{"compound": "non-crystalline InGaZnO4 formed by cooling at 270 kelvin per picosecond", "system": "Zn atom (bonded to 5 O; 3.82 Å from the defect) at interstitial H (charge -1; as H on metal; nearest metals Zn at 1.7 Å, In at 1.8 Å, Ga at 3.0 Å, Zn at 3.0 Å and Ga at 3.5 Å)", "method": "DFT-r2SCAN", "remark": "such values missed their lab check; a learned potential made the glass; usually not the lowest form at this charge", "C_Q(⁶⁷Zn) [MHz]": 21.3, "ηQ": 0.29}